crystal & space group & system & method & remark & result \\
\hline
Ge & - & C-vacancy complex (C_Ge–v_Ge), at the measured lattice, charge -2, spin 1, about Cs symmetry, nucleus: Ge with 3 Ge at 2.49 to 2.52 Å, 4.19 Å from the atom with the most spin, mean of 2 alike & r²SCAN on HSE06 geometries & - & site spin magnetisation (Voronoi-cell integration) 0.166 electrons \\
Cu & Fm-3m, cubic & randomly distributed substitutional Rh on Cu sites, defect-to-lattice-site ratio 12.0:100 & GGA-PBEsol & - & atomic RMSD from ideal lattice sites 0.04 Å; max. principal strain vs. ideal crystal of equal volume, any cell, ±2 % points 0.2 % \\
InP & - & W-on-In substitution (W_In), neutral charge state with 1 unpaired electron & r²SCAN + T-matrix and Boltzmann transport & this method missed its lab check; leaves out scattering by the defect's spin or reorientation; sensitive to a small gap between the defect's levels & lattice heat conductivity for 1 × 10¹⁷ defects per cubic centimetre at 300 K 64.1 W m-1 K-1; lattice thermal conductivity at 300 K for a defect concentration of 1 × 10¹⁸ cm⁻³ 63.0 W m-1 K-1; kL (300 K, defect conc. 1e19 cm⁻³) 54.6 W m-1 K-1; lattice heat conductivity for 1 × 10²⁰ defects per cubic centimetre at 300 K 31.4 W m-1 K-1; lattice thermal conductivity at 300 K for a defect concentration of 1 × 10²¹ cm⁻³ 13.9 W m-1 K-1 \\
short-circuited Mo(110)/wurtzite Al0.67Sc0.33N(0001)/Mo(110) capacitor & - & 8 cation planes thick, ordered alloy with zigzag chains of the rarer cation, bcc Mo strained to fit the film, abrupt single-domain model, with Ru in place of the metal of the electrode's first plane at its top interface, polarized toward the top interface & r²SCAN+rVV10 & not checked against measurements; an electrode reconstructed & shift of the top interface's electron barrier from the unmodified interface's -0.12 eV \\
amorphous Al2O3 surface with an F coverage of 7.2 nm⁻² & - & ligand transfer F* + AlCl2(CH3) → Cl* + AlFCl(CH3), which hands Cl to a top Al atom (originally bonded to 2 O and 2 F), A = 1.11 nm² per surface cell & r²SCAN+rVV10 & one patch of a glass that a learned potential made; the surface is metastable, as it has a lower form & length of the newly formed Cl-Al bond in the product 2.08 Å \\
bare GaN(10-10) & - & gain peak (mostly the antisymmetric C-H stretch of CH3 bonded to N; the lower in wavenumber of 2 such) in the infrared difference spectrum (after less before, reacting groups only, field normal to the surface, 20 cm-1 line width) of the step SiMe3(NMe2) → SiMe3* + NMe2*, A_cell = 1.0 nm² & r²SCAN+rVV10 & the product may have lower forms & harmonic frequency 2965 cm-1 \\
luzonite Ga3AlAs4 & - & Pd interstitial defect (Pd_i), alloy with ordered site occupancies & HSE & - & nearest-neighbour distance dNN of Pd (neighbour: Al), charge +1 2.53 Å; nearest-neighbour distance dNN of Pd (neighbour: Al), charge 0 2.45 Å \\
bare wurtzite ZnO(10-10) & - & surface O atom (bonded to 3 Zn, and to Ti of the adsorbate; level with the adsorbate-free surface's top heavy atom; one of 2 alike) beside the adsorbed product of the step Ti(OiPr)4 → Ti(OiPr)3* + OiPr*, coverage 0.75 per nm² & HSE06 ΔSCF on r²SCAN+rVV10 geometries & its lab check passed, but had no case like this; the product may have lower forms & BE(O 1s) relative to E_vac of the surface prior to adsorption (single-line experimental calibration) 535.55 eV; O 1s core-level shift with respect to the substrate line 0.18 eV \\
initially clean buckled-dimer Si(100)-p(2×2) with 13.5 F atoms added per nm² & - & one impact of a neutral 25 eV Cl atom, incidence along the normal, b = 1.30 Å to F at height 0.8 Å above the top and b = 1.50 Å to F at height 0.6 Å above the top, aimed 0.1 Å from the highest Si atom, slab at 0 K, depths referenced to the host's highest atom, positive below, negative above & r²SCAN molecular dynamics & one trajectory, not a mean & depth of the incident particle at 0.8 fs -3.79 Å; depth of the incident particle at 6.1 fs -3.16 Å; depth of the incident particle at 11.5 fs -2.53 Å; depth of the incident particle at 17 fs -1.92 Å; depth of the incident particle at 23.2 fs -1.41 Å; depth of the incident particle at 27.9 fs -1.29 Å \\
clean ZrN(100) surface & - & ordered monolayer of the phosphonic acid C4H11O3P (R-PO(OH)2 → RPO3H* + ½ H2, R = butyl), Γ = 3.18 molecules nm⁻², 1/cell & BEEF-vdW on rev-vdW-DF2 geometries & not checked against measurements & SAM formation energy per molecule vs the unfunctionalized surface and gas-phase precursor (negative if exothermic) -3.79 eV; work function of the bare surface 2.70 eV \\
HCOOH* → CHOH* + O* on Ru(10-15) precovered with 1.2 dmbd nm⁻² & - & 1.69 nm² cell, dmbd: 2,3-dimethylbutadiene & r²SCAN+rVV10//rev-vdW-DF2 & the same calculation in rev-vdW-DF2 missed its lab check on clean surfaces' barriers; an adsorbed state may be short-lived & energy barrier for the surface reaction from the adsorbed initial state 0.86 eV \\
Mn-doped Ir(111)/bilayer graphene coincidence interface & - & 1 solute atom/0.83 nm², supercell matching 13:16 surface cells, rotation θ = 13.9°, ε(graphene) = -0.5%, -0.5% & rev-vdW-DF2 & not checked against measurements; an idealized interface, with no sites tried inside the graphene & impurity segregation energy from substitutional solution in bulk iridium, energetically most favourable site (negative if bound) -0.27 eV \\
HfO2 (amorphous) on WSe2 (monolayer) & - & Hf atom (bonded to 4 O at 1.94 to 2.16 Å, 1 H at 2.17 Å and 1 Se at 3.26 Å; bonded to the added H; 1.5 Å into the amorphous HfO2 from the interface) at an O vacancy with added H (charge +1; 1.9 Å into the amorphous HfO2 from the interface) in a stack & r²SCAN ΔSCF on HSE06+D3(BJ) geometries & atoms' shifts narrowly missed their lab check; one small model of the interface; the frozen core made Hf's shifts 21% too large in test molecules & Hf 4f binding energy shift relative to the average inside the defect-free amorphous HfO2 0.39 eV \\
cubic diamond (C) & - & S–S defect pair (S_C–S_C), charge +1, spin 1/2, about C2h symmetry, nucleus: C with 4 C at 1.52 to 1.55 Å, 3.91 Å from the atom with the most spin, mean of 4 alike & HSE & - & isotropic ¹³C hyperfine coupling constant 6.88 MHz; ¹³C anisotropic hyperfine parameter b (A∥ = a + 2b) 0.69 MHz; site spin magnetisation (Voronoi-cell integration) 0.006 electrons; s-projected spin magnetization within the atom's PAW sphere 0.001 electrons; Np↑ − Np↓ in the atom's PAW sphere 0.002 electrons \\
the reaction SiH3Cl* → SiH2Cl* + H* on Si-terminated MnP-type RhSi(011) (axes b < a < c) precovered with 15.2 F per nm² & - & 1.58 nm² cell & harmonic transition-state theory on RPBE//rev-vdW-DF2 & the layer has a lower arrangement that the search missed; the surface itself rearranges; counts from the reactant's rearranged layer; the top may be too high, as its layer is in a higher form than the reactant's; may include a further rebuilding of the surface; the layer is metastable; a lower path, on which other bonds change too, may exist; only an estimate, as no saddle converged; may be too fast, as any rise to the separated fragments isn't counted; a reactant or product has no intact minimum & common logarithm of the reaction probability per surface collision from the gas phase at 300 °C, layer blocking not included -33.9 \\
RuAl (CsCl prototype), Σ3 (111)[1-10] symmetric tilt grain boundary, Ge on Ru site & - & area per solute atom of 0.62 nm² & r²SCAN & not checked against measurements & lowest segregation energy, referenced to a substitutional site in bulk RuAl (negative values favour segregation) -0.93 eV \\
Al vacancy near the interface of SiO2 on the polar faces of Al0.25Ga0.75N & - & 1.4 Å inside Al0.25Ga0.75N from its N-polar (000-1) interface with SiO2 (interface 2), bonded to 4 N & HISS & one site in one model; the same calculation in HSE06 missed its lab check & trap energy ET − EV for the -1/-2 transition, with respect to the Al0.25Ga0.75N valence band 2.49 eV; trap energy ET − EV for the -2/-3 transition, with respect to the Al0.25Ga0.75N valence band 3.47 eV \\
amorphous indium gallium zinc oxide with an atomic ratio of In:Ga:Zn = 4:1:1 & - & In atom (bonded to 5 O; 3.15 Å from the defect) at interstitial H (charge -1; as H on metal; nearest metals Ga at 1.6 Å, In at 2.8 Å, In at 3.1 Å, In at 3.3 Å and Ga at 3.3 Å) & r²SCAN & not checked against measurements; a learned potential made the glass; usually not the lowest form at this charge; without the cell's charged background, about 0.2 eV higher per unit of positive charge; with the core hole its sign may differ & initial-state chemical shift of the In 1s binding energy from its mean in the defect-free film -0.19 eV; In 1s binding energy shift in the initial-state approximation, relative to the same atom without the defect -0.09 eV \\
a-SiO2 (4.1 OH/nm²) & - & band of the Si-O stretch of OH bonded to Si (mixed with the bend of OH bonded to Si; motion of the slab's own bonds; the highest in wavenumber of 3 such; one mode per cell) at the reacting site after the step O-H* + SiMe3Cl → O-SiMe3* + HCl, A_cell = 1.5 nm² & rev-vdW-DF2 & not checked against measurements; one small patch, and a learned potential made the glass; the product may have lower forms & IR intensity per cell from the dynamic dipole normal to the surface 0.8 km/mol \\
Zn substituting for Hf near the a-HfO2/a-InGaZn4O7 interface & - & site in the amorphous HfO2 film, 1.1 Å off interface 2, CN = 6 (O) & HSE & one site in one model; this method missed its lab check & isotropic hyperfine coupling constant A_iso of the 17O nucleus with the most spin density, charge state -1 -61.2 MHz \\
Ge-Ge bond-breaking step in germanium etching by aqueous F⁻ (cluster model Ge(GeH3)(OH)2-GeH3) & - & no extra explicit waters, [etchant] = 1 mol/L, by an associative mechanism & ωB97M-V/SMD//B3LYP-D4 & this method missed its lab check; with so few waters the separated reactants lie too high, so the etchant seems too reactive & product complex (PC) electronic energy relative to infinitely separated reactants -28.6 kJ mol⁻¹ \\
Si2H6 decomposition (Si2H6* → 2 SiH3*) on Si-terminated Mo3Si(110) predosed with 3.7 N(CH3)2 per nm² & - & lateral cell area: 1.35 nm² & RPBE//rev-vdW-DF2 & the layer rearranges into a higher form than its reference, and a lower one may exist; the search may have missed a lower arrangement of the layer; the top lies below the separated reactants or products & reverse activation energy relative to the separately adsorbed products -0.38 eV; transition-state energy relative to the gas-phase reactant -0.05 eV \\
monoclinic HfO2 & P21/c, monoclinic & Lu-on-Hf substitution (Lu_Hf), charge 0, spin 1/2, about C1 symmetry, nucleus: O with 2 Hf at 2.00 to 2.09 Å and 1 Lu at 2.14 Å, 2.86 Å from the atom with the most spin & PBEsol on HSE06 geometries & a lower, rearranged state exists & ¹⁷O hyperfine coupling (Axx + Ayy + Azz)/3 -4.24 MHz; axial component of the ¹⁷O hyperfine tensor, (A∥ − A_iso)/2 -7.31 MHz; ¹⁷O quadrupolar coupling constant CQ 1.16 MHz; site spin magnetisation (Voronoi-cell integration) 0.046 electrons \\
TiSi2 & Cmcm, orthorhombic & vacancy-assisted Ga migration, replacing silicon, paired with a silicon vacancy, with a < c < b & RPBE on r²SCAN geometries & not checked against measurements; activation energies built on it missed their lab check & diffusion barrier along [100] 0.70 eV; upper bound on the migration barrier within the (010) plane 0.71 eV; upper-bound activation energy for migration in three dimensions 1.77 eV; maximum saddle-point energy of the dopant-moving jumps, with the lowest dopant–vacancy pair as zero 0.42 eV \\